Relaxed structures from a DFT study of these cases:
- an N dangling bond (backed by three Ga) with added F near the interface of Si3N4 on the polar faces of GaN
- an N dangling bond (backed by three Ga) near the interface of Si3N4 on the polar faces of GaN

They can include metastable forms and reference structures, such as a clean host or a free molecule. Learned potentials proposed many of the starting structures, and made any amorphous part.

A periodic cell (FGa75H20N146Si50, charge -2), relaxed in HSE06:
292
Lattice="11.4786 0 0 -0.4415 11.4701 0 -0.2932 -0.2245 23.9293" pbc="T T T"
H 7.245 10.325 0.039
N 10.178 1.243 0.462
N 0.04 6.63 0.534
N 9.198 4.415 0.693
N 7.015 1.971 0.847
N 6.146 4.987 0.771
N 10.564 9.652 0.801
N 4.35 11.093 0.803
N 1.705 0.458 0.949
N 3.86 2.721 0.858
N 0.773 3.578 0.851
N 3.068 5.773 0.912
N 8.331 7.369 0.941
N 5.291 8.082 0.92
N 2.192 8.859 0.949
N 7.445 10.411 1.025
Ga 8.763 2.506 1.257
Ga 1.823 7.099 1.326
Ga 10.171 7.858 1.347
Ga 0.923 10.148 1.335
Ga 9.264 10.973 1.323
Ga 0.418 1.692 1.384
Ga 5.705 3.18 1.417
Ga 10.973 4.899 1.417
Ga 4.761 6.275 1.423
Ga 6.548 0.269 1.468
Ga 3.412 0.895 1.466
Ga 2.595 4.087 1.48
Ga 7.861 5.574 1.458
Ga 3.881 9.324 1.484
Ga 7.015 8.624 1.567
N 8.811 2.511 3.287
N 10.974 4.838 3.347
N 10.122 7.85 3.322
N 9.23 10.943 3.314
N 6.554 0.202 3.427
N 3.502 0.951 3.43
N 0.357 1.758 3.367
N 5.668 3.267 3.386
N 2.582 3.995 3.429
N 7.888 5.554 3.386
N 4.831 6.319 3.404
N 1.699 7.064 3.389
N 0.813 10.141 3.398
N 7.024 8.615 3.479
N 3.953 9.374 3.45
Ga 1.694 0.45 3.967
Ga 10.102 1.238 4.001
Ga 7.027 2.001 3.959
Ga 3.914 2.732 4.036
Ga 0.81 3.519 4.006
Ga 9.224 4.273 3.982
Ga 6.114 5.035 4.024
Ga 3.031 5.809 3.979
Ga -0.035 6.606 4.022
Ga 8.371 7.34 4.016
Ga 2.136 8.863 3.96
Ga 10.552 9.654 3.977
Ga 7.473 10.429 4.013
Ga 5.244 8.09 4.064
Ga 4.362 11.152 4.068
N 7.015 1.986 5.943
N 9.221 4.273 5.943
N 1.696 0.462 5.97
N 10.098 1.221 5.973
N 3.91 2.743 5.994
N 0.814 3.513 5.97
N 6.125 5.03 5.973
N 3.032 5.799 5.962
N -0.066 6.58 5.981
N 8.351 7.341 5.968
N 5.239 8.089 6.009
N 2.139 8.872 5.962
N 10.529 9.644 5.953
N 7.462 10.412 5.974
N 4.353 11.161 6.022
Ga 6.567 0.206 6.603
Ga 3.451 0.963 6.622
Ga 0.389 1.728 6.622
Ga 8.769 2.491 6.587
Ga 5.68 3.241 6.593
Ga 2.584 4.024 6.602
Ga 10.985 4.789 6.595
Ga 7.891 5.552 6.564
Ga 4.79 6.296 6.601
Ga 1.721 7.09 6.58
Ga 10.109 7.877 6.606
Ga 7.01 8.622 6.58
Ga 3.894 9.365 6.601
Ga 0.821 10.146 6.6
Ga 9.223 10.906 6.616
N 8.759 2.49 8.546
N 5.668 3.23 8.55
N 7.88 5.559 8.507
N 1.718 7.083 8.537
N 6.997 8.621 8.53
N 6.55 0.188 8.571
N 3.447 0.96 8.587
N 0.389 1.722 8.604
N 2.578 4.013 8.567
N 10.993 4.784 8.552
N 4.789 6.281 8.555
N 10.108 7.898 8.562
N 3.891 9.349 8.554
N 0.816 10.141 8.591
N 9.215 10.902 8.583
Ga 9.206 4.294 9.125
Ga -0.051 6.596 9.138
Ga 8.334 7.348 9.123
Ga 5.231 8.076 9.14
Ga 10.087 1.22 9.196
Ga 6.991 1.972 9.189
Ga 3.897 2.744 9.219
Ga 0.835 3.507 9.241
Ga 6.127 5.01 9.158
Ga 3.011 5.796 9.199
Ga 2.132 8.854 9.219
Ga 7.444 10.39 9.194
Ga 4.319 11.131 9.176
Ga 1.706 0.431 9.28
Ga 10.55 9.673 9.286
N 9.195 4.328 11.048
N 8.335 7.365 11.038
N 10.057 1.229 11.138
N 6.135 4.97 11.11
N 2.998 5.793 11.149
N -0.065 6.624 11.061
N 5.235 8.034 11.079
N 4.274 11.077 11.115
N 6.985 1.95 11.158
N 3.891 2.747 11.176
N 0.825 3.517 11.238
N 2.137 8.824 11.183
N 7.423 10.381 11.166
N 1.711 0.412 11.265
N 10.549 9.731 11.327
Ga 10.956 4.855 11.649
Ga 6.469 0.145 11.721
Ga 8.766 2.552 11.69
Ga 7.866 5.607 11.709
Ga 4.792 6.237 11.71
Ga 10.082 7.884 11.734
Ga 6.986 8.571 11.706
Ga 0.349 1.7 11.846
Ga 5.66 3.205 11.783
Ga 1.668 7.043 11.823
Ga 3.921 9.267 11.757
Ga 3.483 0.949 11.862
Ga 2.599 4.043 11.928
Ga 9.121 10.988 11.874
Ga 0.924 10.092 12.027
H 3.725 1.096 13.443
H 0.207 1.511 13.389
N 8.925 2.934 13.537
N 6.098 -0.003 13.553
N 10.783 5.175 13.577
N 8.068 5.743 13.62
N 5.004 6.074 13.604
N 9.97 7.787 13.626
N 6.958 8.246 13.588
N 1.38 7.115 13.741
N 4.037 8.653 13.747
N 2.938 4.26 13.804
N 9.017 -0.026 13.937
N 5.565 3.113 13.878
H -0.03 4.514 14.007
N 1.557 9.792 13.978
H 6.534 3.366 14.098
Si 9.143 4.55 14.072
Si 8.372 7.382 14.143
H 4.243 9.582 14.139
Si 5.47 7.585 14.201
Si -0.239 6.811 14.259
Si 4.538 4.628 14.369
H 0.452 2.647 14.459
Si 2.362 8.315 14.508
H 9.318 10.959 14.493
Si 5.601 1.319 14.596
Si 6.949 11.162 14.628
Si 8.831 1.7 14.702
N 0.548 3.391 15.151
N 7.257 1.358 15.279
Si 2.17 3.896 15.282
Si 0.904 10.572 15.287
N 1.533 0.784 15.505
N 9.195 4.304 15.735
N 10.684 10.634 15.675
N 8.422 7.799 15.841
N 4.65 0.454 15.9
N 10.106 1.826 15.861
N 3.355 2.727 15.854
N 5.655 7.636 15.907
N 6.567 10.149 15.919
N -0.413 6.747 15.994
N 4.684 4.818 16.094
Si 10.605 3.441 16.167
N 2.773 8.028 16.191
Si -0.102 0.793 16.258
Si 3.017 1.164 16.293
H 9.029 5.085 16.354
N 1.941 5.237 16.408
Si 7.009 8.561 16.438
Si 9.777 7.548 16.865
Si 4.338 7.923 16.909
N 1.282 10.01 16.938
Si 5.251 10.852 16.926
Si 4.521 3.328 16.988
H 6.434 2.068 17.076
Si 3.43 5.376 17.225
Si 0.48 5.735 17.152
Si -0.37 10.208 17.328
N 4.223 9.567 17.535
N 11.064 4.189 17.604
N 5.691 2.364 17.711
Si 2.485 9.155 17.706
H 6.824 6.025 17.843
N 10.222 8.905 17.837
N 2.607 1.33 17.939
N -0.16 0.353 17.956
N 6.809 0.118 18.145
N 9.409 6.408 18.08
N 4.054 6.684 18.109
N 7.063 8.755 18.145
N 3.492 3.978 18.213
H 2.146 0.561 18.403
N 0.605 6.751 18.558
Si 7.944 5.976 18.8
Si 7.329 10.368 18.851
Si 2.703 2.69 18.975
Si 10.07 3.874 19.048
N 9.669 2.201 19.125
Si 5.874 1.292 19.153
H 8.661 2.166 19.207
Si 10.39 0.658 19.407
N 8.369 4.421 19.362
Si 10.585 6.512 19.374
N 2.128 8.822 19.428
N 8.927 10.691 19.424
Si 10.021 9.281 19.517
Si 6.504 8.108 19.72
Si 4.275 6.276 19.839
N 5.031 -0.055 19.947
Si 1.604 7.257 19.932
N 1.338 3.014 19.998
N 3.873 2.223 20.116
N 10.952 4.968 20.058
N 5.422 4.885 20.186
N 7.5 6.839 20.244
N -0.092 10.006 20.16
N 2.56 5.843 20.266
N 9.872 7.784 20.278
N 4.912 7.907 20.28
N 6.663 9.738 20.313
N 6.435 2.484 20.359
Si 7.105 4.068 20.45
N 2.142 0.306 20.544
Si 1.141 4.647 20.617
Si 3.785 0.627 20.845
Si 4.911 3.329 20.77
Si 4.839 9.777 20.808
Si 1.603 10.043 20.821
H -0.495 10.647 20.852
Si 1.148 1.575 21.087
N 10.997 0.929 21.157
N 0.64 7.315 21.474
Si 8.703 7.364 21.457
H 0.101 8.173 21.452
N 3.279 9.993 21.619
Si 7.303 10.085 21.916
N 8.412 0.272 22.154
N 7.369 4.308 22.187
N 0.781 4.826 22.324
N 9.553 6.02 22.349
N 8.22 8.724 22.318
F 0.933 9.87 22.323
N 4.528 3.625 22.422
N 5.611 10.171 22.423
H 7.603 0.798 22.496
N 4.113 0.941 22.509
Si 9.841 1.252 22.51
N 10.134 3.034 22.54
N 1.689 2.299 22.567
H 5.487 6.113 22.571
Si -0.16 6.231 22.641
Si 8.981 4.396 22.843
Si 5.789 4.719 22.949
Si 4.112 10.825 22.978
Si 3.443 2.393 23.065
Si 0.395 3.353 23.057
H 10.243 9.416 23.71
H 5.021 7.911 23.832
H 7.987 7.307 23.861
